DFT results

Within WC, TiMo2TaS8 (P-6m2) is found to have a density of states within about 0.4 eV of the Fermi level of 0.297 states/eV per atom.